{"formula": "reaction Ir(EtCp)(cod)* → Ir(cyclo[C(CHCH3)CHCHCHCH])(cod)* + H* on Ir(211)", "case": "cod: 1,5-cyclooctadiene", "xc": "rev-vdW-DF2", "remark": "this method puts whole depositions too far uphill", "ΔrE for separately adsorbed species [eV]": -0.94}
{"formula": "bare Ge(001)-2×1 surface", "case": "reaction Ga(CH3)3(g) → Ga(CH3)2* + CH3* (dissociative adsorption; the two halves go to the two atoms of one dimer) at whichever two nearby dimer atoms give the lowest path (bare Ge and bare Ge), 2.56 nm² surface cell", "xc": "r2SCAN+rVV10", "remark": "not checked against measurements", "product energy referenced to the separated reactants [eV]": -2.11}
{"formula": "SiH2F2(ads) → SiHF2(ads) + H(ads) on the Mo(321) surface", "xc": "RPBE//rev-vdW-DF2", "remark": "not checked against measurements", "ΔrE for separately adsorbed species [eV]": -0.78}
{"formula": "H-terminated Si0.5Ge0.5(100)-(2×1) with one H per dimer atom", "case": "etch step (*Ge)2(*SiH)GeH + Br(g) → (*Ge)2(*SiH)Ge• + HBr(g) (Br• taking H), 1.22 nm² surface cell", "xc": "HSE06-D3(BJ)//r2SCAN+rVV10 with a ωB97M-V cluster correction", "remark": "not checked against measurements; one random arrangement of the alloy; without the halogen atom's spin-orbit coupling", "ΔE_rxn with reactants and products at infinite separation [eV]": -0.69, "energy of the adsorbed products relative to the separated reactants [eV]": -0.88}